Computed values

Si(100)-(2×1) with a monolayer of hydrogen (one H on every dimerized Si), reaction Si-H* + TaCl5 → Si-TaCl4* + HCl (ligand exchange on a hydrogen-ended surface), simulation cell of area 1.18 nm² by transition-state theory on HSE06-D3(BJ)//r²SCAN+rVV10 with a ωB97M-V cluster correction (remark: not checked against measurements) → log10 k for the surface reaction of the adsorbed reactant (k in s⁻¹, 300 °C) 0.8, log10 k for the surface reaction of the adsorbed reactant (k in s⁻¹, 400 °C) 2.6
hydrogen-passivated silicon (001) surface with 2×1 periodicity, reaction H* + H* → H2(g) (recombinative desorption) at facing atoms of two dimer rows (Ge-H and Ge-H), surface supercell of 2.36 nm² by transition-state theory on HSE06-D3(BJ)//r²SCAN+rVV10 (remark: r2SCAN+rVV10 missed its lab check on barriers; the path was followed in a higher electronic state) → log10 of the rate coefficient for crossing the barrier, in s⁻¹, at 400 °C -1.6, log10 of the rate coefficient for crossing the barrier, in s⁻¹, at 600 °C 1.9, log10 of the rate coefficient for crossing the barrier, in s⁻¹, at 800 °C 4.1, log10 of the rate coefficient for crossing the barrier, in s⁻¹, at 1000 °C 5.6
α-cristobalite SiO2(101) terminated by 4.9 non-geminal single silanol groups per nm², reaction O-SiMe2(NMe2)* + H2O → O-SiMe(NMe2)(OH)* + CH4 (co-reactant's ligand exchange; following O-H* + SiMe2(NMe2)2 → O-SiMe2(NMe2)* + HNMe2; the grafted Si is bonded to one O of the surface), surface supercell of 1.63 nm² by transition-state theory on RPBE//r²SCAN+rVV10 (remark: r2SCAN+rVV10 missed its lab check on barriers; a higher saddle may lie on the way) → log10 k (s⁻¹) for barrier crossing from the adsorbed state, 300 °C -7.8, log10 k (s⁻¹) for barrier crossing from the adsorbed state, 400 °C -4.7
β-Si3N4(0001) surface with 6.0 NH2 groups and 6.0 NH groups per nm², etch step (*N)2GeF2 + HF(g) + H2O(g) → (*N)GeF3···*NH + H2O(g) (HF adding across the Ge-N back bond, with H2O as the proton's relay; once the site has reacted with 1 HF; Ge in place of the reacting Si atom; the site also has a dative bond to *NH2), in-plane cell area of 1.50 nm² by transition-state theory on r²SCAN+rVV10 (remark: this method missed its lab check on barriers; a lower adsorbed state, with the proton already passed, may exist) → log₁₀ of the surface reaction rate constant k (s⁻¹) from the adsorbed state at 25 °C 2.5, log₁₀ of the surface reaction rate constant k (s⁻¹) from the adsorbed state at 250 °C 6.1, log₁₀ of the surface reaction rate constant k (s⁻¹) from the adsorbed state at 600 °C 8.1
otherwise H-covered Si(001)-2×1, reaction SiHCl3(g) → SiHCl2* + Cl* (dissociative adsorption; SiHCl2 goes to the C atom and Cl to the Si atom) at the two atoms of one dimer (bare Si and bare C), 2.36 nm² cell by transition-state theory on r²SCAN+rVV10 (remark: this method missed its lab check on barriers) → log10 k (s⁻¹) for barrier crossing from the adsorbed state, 800 °C 10.8, log10 k (s⁻¹) for barrier crossing from the adsorbed state, 1000 °C 11.0